Simulation summary

[hybrid DFT (HSE06)] Hf2ZrPd4Si4 (C2/m), neutral Pd interstitial, 33-atom cell, from the pure elements (remark: doubtful: it includes the strain energy of another functional's geometry): defect formation enthalpy ΔH_f = 2.3 eV
[DFT (r2SCAN)] monoclinic Cd₂Zn₂S₃Te (Pm), v(S)⁰ (site 1 of 3), 32-site supercell, all Δμ = 0 relative to the elemental phases: defect formation enthalpy ΔH_f = 3.5 eV
[rVV10] trigonal In₃Se₂S (P3m1), v(In)⁰ (site 1 of 6), 36-site supercell, all Δμ = 0 relative to the elemental phases: defect formation enthalpy ΔH_f = 2.6 eV
[DFT (r2SCAN)] orthorhombic RbAsO₂ (Pbcm), v(Rb)⁰, 32-site supercell, all Δμ = 0 relative to the elemental phases: defect formation enthalpy ΔH_f = 4.5 eV
[hybrid DFT (HSE06)] tetragonal Mg₂Hf₂Ti (I4/mmm), v(Hf)⁰, 25-site supercell, all Δμ = 0 relative to the elemental phases (remark: doubtful: it includes the strain energy of another functional's geometry): defect formation enthalpy ΔH_f = 2.0 eV
[PET-OMAD-S (machine-learned potential)] GaAlSe3 (R3c), neutral Ga vacancy, 30-atom cell, from the pure elements: defect formation enthalpy ΔH_f = 2.9 eV
[PET-OMat-S (machine-learned potential)] rhombohedral GaAl₆P₄As₃ (R3m), Ga(P)⁰ (site 4 of 4), 42-site supercell, all Δμ = 0 relative to the elemental phases: defect formation enthalpy ΔH_f = 3.3 eV
[DFT-PBEsol] monoclinic ordered Ge₀.₅Si₆.₅C (Cm), v(Si)⁰ (site 8 of 10), 32-site supercell, all Δμ = 0 relative to the elemental phases: defect formation enthalpy ΔH_f = 1.7 eV
[MACE-MPA-0 (machine-learned potential)] Rb2PdAgF6 (I4/mmm), neutral Rb interstitial, 30-atom cell, from the pure elements: defect formation enthalpy ΔH_f = 0.2 eV
[hybrid DFT (HSE06)] hexagonal Zr₁₀In₃Bi₃ (P6̄2m), Zr(Bi)⁰, 32-site supercell, all Δμ = 0 relative to the elemental phases (remark: doubtful: it includes the strain energy of another functional's geometry): defect formation enthalpy ΔH_f = 2.0 eV
[PET-MAD-S 1.6 (machine-learned potential)] rhombohedral Sc₈P₃Te₃S (R3̄m), Sᵢ⁰, 30-site supercell, all Δμ = 0 relative to the elemental phases: defect formation enthalpy ΔH_f = -4.6 eV
[r²SCAN+D3(BJ)] monoclinic ordered BeCl₁.₅I₀.₅ (Cm), v(Be)⁰, 36-site supercell, all Δμ = 0 relative to the elemental phases: defect formation enthalpy ΔH_f = 4.5 eV
[PET-MAD-S 1.6 (machine-learned potential)] AsS (C2/m), neutral F interstitial, 36-atom cell, As-rich (remark: doubtful: it includes the strain energy of another functional's geometry): defect formation enthalpy ΔH_f = -2.1 eV
[DFT (LDA)] orthorhombic FeAl₂ (Fddd), v(Fe)⁰, 48-atom simulation cell, Fe-rich chemical potentials (remark: doubtful: it includes the strain energy of another functional's geometry): defect formation enthalpy ΔH_f = 2.4 eV
[revTPSS] Ta3Mo5 (I4mm), neutral Ta vacancy (next to 8 Mo and 6 Ta), 32-atom cell, Mo-rich (remark: doubtful: it includes the strain energy of another functional's geometry): defect formation enthalpy ΔH_f = 4.5 eV
[DFT-PBEsol] rhombohedral ordered InP₀.₂₅Sb₀.₇₅ (R3m), Sbᵢ⁰, 32-site supercell, all Δμ = 0 relative to the elemental phases (remark: doubtful: a label or description may not fit the structure that was computed): defect formation enthalpy ΔH_f = 2.0 eV
[DFT-PBEsol] monoclinic PdSe₆Cl₂ (P2₁/c), v(Pd)⁰, 36-site supercell, all Δμ = 0 relative to the elemental phases (remark: doubtful: it includes the strain energy of another functional's geometry): defect formation enthalpy ΔH_f = 1.6 eV
[DFT-PBEsol] tetragonal Li₂CaZrAs₄ (P4mm), As(Li)⁰, 32-site supercell, all Δμ = 0 relative to the elemental phases: defect formation enthalpy ΔH_f = 1.4 eV
[hybrid DFT (HSE06)] tetragonal In₂GaAl₂N₅ (I4̄m2), Al(Ga)⁰, 50-site supercell, all Δμ = 0 relative to the elemental phases (remark: doubtful: it includes the strain energy of another functional's geometry): defect formation enthalpy ΔH_f = -1.8 eV
[DFT (r2SCAN)] orthorhombic Cr₃Ni₅ (Cmmm), v(Ni)⁰ (site 1 of 3), 32-atom simulation cell, Ni-rich chemical potentials (remark: doubtful): defect formation enthalpy ΔH_f = 3.0 eV
[rSCAN] cubic TiRh₇ (Fm3̄m), v(Ti)⁰, 32-atom simulation cell, Ti-rich chemical potentials (remark: doubtful: it includes the strain energy of another functional's geometry): defect formation enthalpy ΔH_f = 3.7 eV
[optB88-vdW] trigonal Sn₅C₃Ge₂ (P3m1), v(Sn)⁰ (site 5 of 5), 30-site supercell, all Δμ = 0 relative to the elemental phases (remark: doubtful: it includes the strain energy of another functional's geometry): defect formation enthalpy ΔH_f = -1.3 eV
[WC] HgZn2S3 (R3), neutral Zn-on-Hg antisite (site 1 of 2), 24-atom cell, from the pure elements (remark: doubtful: it includes the strain energy of another functional's geometry): defect formation enthalpy ΔH_f = -1.3 eV
[r²SCAN+SOC] Ga6N5Sb (Pm), neutral Ga vacancy (site 3 of 6), 24-atom cell, from the pure elements (remark: doubtful: it includes the strain energy of another functional's geometry): defect formation enthalpy ΔH_f = -0.4 eV